| compound | symmetry | system | method | remark | result |
|---|---|---|---|---|---|
| ScInN2 | P4/nmm, No. 129 | ε_biax = +1.5% in the (001) plane, all other strains zero | DFT-r2SCAN | - | energy relative to the unstrained cell 6.875 meV/atom; mean in-plane stress, positive in tension 6.244 GPa |
| KAsF4 | C2, No. 5 | ε_biax = +1.5% in the (001) plane, all other strains zero | DFT-r2SCAN | - | energy relative to the unstrained cell 1.082 meV/atom; mean in-plane stress, positive in tension 0.646 GPa |
| alpha-quartz silica | - | +1.5% strain along the [0001] axis, no transverse cell relaxation | DFT-PBEsol | - | energy relative to the unstrained cell 0.826 meV/atom; uniaxial stress, positive in tension 1.368 GPa |
| Ba2CuO2F | R-3m, No. 166 | under biaxial strain of +2% in the (0001) plane | DFT-r2SCAN | - | energy relative to the unstrained cell 3.423 meV/atom; mean in-plane stress, positive in tension 1.222 GPa |
| ZB indium phosphide | - | under biaxial strain of +1% in the (110) plane | DFT (LDA) | - | energy relative to the unstrained cell 2.110 meV/atom; mean in-plane stress, positive in tension 1.344 GPa |
| Cd5SeTe4 | R3m | -1% biaxial strain in the (0001) plane | DFT-r2SCAN | - | energy relative to the unstrained cell 1.555 meV/atom; mean in-plane stress, positive in tension -0.745 GPa |
| face-centered cubic iridium | - | -1.5% uniaxial strain parallel to [111] | GFN1-xTB (tight binding) | - | energy relative to the unstrained cell 2.732 meV/atom; uniaxial stress, positive in tension -4.217 GPa |
| LaYO4 | P1, No. 1 | under biaxial strain of +3% in the (010) plane | r²SCAN+rVV10 | - | energy relative to the unstrained cell 14.41 meV/atom; mean in-plane stress, positive in tension 5.286 GPa |
| La4O4TeS | Cmmm, No. 65 | under biaxial strain of +0.8% in the (100) plane | DFT-r2SCAN | - | energy relative to the unstrained cell 1.223 meV/atom; mean in-plane stress, positive in tension 1.138 GPa |
| Ag2ZrCl6 | R-3, No. 148 | under biaxial strain of +1% in the (0001) plane | DFT (LDA) | - | energy relative to the unstrained cell 0.586 meV/atom; mean in-plane stress, positive in tension 0.417 GPa |
| R-niobium(V) oxide | - | -3% uniaxial strain parallel to [001] | DFT-r2SCAN | - | energy relative to the unstrained cell 9.846 meV/atom; uniaxial stress, positive in tension -8.130 GPa |
| Ca3ZnO4 | Cmmm, No. 65 | -2.4% strain along the [001] axis, no transverse cell relaxation | DFT-PBEsol | - | energy relative to the unstrained cell 5.307 meV/atom; uniaxial stress, positive in tension -5.810 GPa |
| Sc2S3 | C2/m | -2.25% uniaxial strain along [010] | DFT (LDA) | - | energy relative to the unstrained cell 4.057 meV/atom; uniaxial stress, positive in tension -2.951 GPa |
| Sb4O2S2TeSe | Cm, No. 8 | +2% strain along the [010] axis, no transverse cell relaxation | rVV10 | - | energy relative to the unstrained cell 2.747 meV/atom; uniaxial stress, positive in tension 1.749 GPa |
| HfCu2 | P6/mmm, No. 191 | under biaxial strain of +2.25% in the (0001) plane | DFT-PBEsol | doubtful | energy relative to the unstrained cell 10.41 meV/atom |
| zinc-blende GaAs | F-43m | +4.5% uniaxial strain along [001] | Tersoff (force field) | - | energy relative to the unstrained cell 13.92 meV/atom; uniaxial stress, positive in tension 4.482 GPa |
| PbSi2CGe2 | P3m1, No. 156 | under biaxial strain of +1% in the (11-20) plane | DFT-HSE06 | - | energy relative to the unstrained cell 2.484 meV/atom; mean in-plane stress, positive in tension 1.941 GPa |
| SnGe3S4 | Pm, No. 6 | under biaxial strain of -2.4% in the (001) plane | rVV10 | - | energy relative to the unstrained cell 7.804 meV/atom; mean in-plane stress, positive in tension -2.382 GPa |
| Na3InP2 | Ibam | -3% biaxial strain in the (001) plane | WC | - | energy relative to the unstrained cell 4.935 meV/atom; mean in-plane stress, positive in tension -1.081 GPa |
| MgGa2Se2Te2 | C2, No. 5 | under biaxial strain of +1% in the (100) plane | DFT-PBEsol | - | energy relative to the unstrained cell 0.839 meV/atom; mean in-plane stress, positive in tension 0.468 GPa |
| RuPtO4 | Cmmm, No. 65 | ε_biax = +2.4% in the (001) plane, all other strains zero | SevenNet-0 (machine-learned potential) | - | energy relative to the unstrained cell 18.05 meV/atom; mean in-plane stress, positive in tension 10.34 GPa |
| CsBrF2 | R-3m, No. 166 | under biaxial strain of -1.5% in the (0001) plane | AM05 | - | energy relative to the unstrained cell 1.137 meV/atom; mean in-plane stress, positive in tension -0.259 GPa |
| cubic magnesium silicide | - | +2.4% strain along the [001] axis, no transverse cell relaxation | PET-OMAD-S (machine-learned potential) | - | energy relative to the unstrained cell 3.974 meV/atom; uniaxial stress, positive in tension 2.500 GPa |
| Na2HgSe2 | I4/mmm, No. 139 | ε_biax = +1.6% in the (001) plane, all other strains zero | DFT-PBEsol | - | energy relative to the unstrained cell 2.274 meV/atom; mean in-plane stress, positive in tension 0.749 GPa |